Simulation summary

Crystal	Case	Functional	Remark	Result
β-silicon nitride	vacancy on the nitrogen sublattice, charge +2, spin 1/2, on the N site with 3 Si at a mean 1.73 Å, about Cs symmetry, nucleus: N with 3 Si at 1.68 to 1.76 Å, 1.68 Å from the atom with the most spin, mean of 4 alike	DFT-HSE06	this charge is never the stable one	net p-electron spin within the atom's projector augmented-wave sphere 0.013 electrons
S at the Cu(111)/β-Si₃N₄(0001) coincidence interface	areal solute density 1/0.50 nm⁻², commensurate 9:1 surface cells, θ = 0°, ε(Si₃N₄) = -0.3%, -0.3%	DFT-r2SCAN	not checked against measurements; an idealized interface, with no sites tried inside the Si3N4	solute binding energy at the most stable site relative to a substitutional site in bulk Cu, negative if bound -0.95 eV
SOCl2 adsorbed on bare CoSi2(111), ending in a Si-Co-Si trilayer	coverage 0.91 per nm², intact	r2SCAN+rVV10	at best metastable, as a reacted form is lower in r2SCAN+rVV10	shortest bond from adsorbate S to surface Co 2.08 Å; largest Δr(S–Cl) upon adsorption 0.035 Å; largest Δr(S–O) upon adsorption 0.007 Å
amorphous In-Zn oxide (In:Zn = 1:1)	H atom (neighbours In at 1.97 Å (which has 5 O), In at 1.98 Å (5 O); nearest O at 2.56 and 2.79 Å) at an O vacancy holding one H (charge +1; as H on metal; the missing O was bonded to 4 In; nearest metals In at 2.1 Å, In at 2.1 Å, In at 2.4 Å, In at 2.5 Å and In at 3.6 Å)	HSE06 on r2SCAN geometries	such values missed their lab check, which had only other elements; a learned potential made the glass	²H quadrupolar coupling constant (C_Q) 0.049 MHz; EFG asymmetry parameter η 0.22